First-principles data

DFT (r2SCAN) gives LaPdAuAg (space group R3m, No. 160) an atomic volume of 22.3 A^3/atom.
mBEEF predicts that Ca2SiTe2Se2 (space group Cmmm, No. 65) has an atomic volume of 31.7 A^3/atom.
AM05 gives ZnCd5SnO8 (space group Immm) an atomic volume of 13.3 A^3/atom.
DFT (r2SCAN) predicts that ordered Ba0.5Ca0.5Pb2 (space group Pnma, No. 62) has an atomic volume of 33.9 A^3/atom.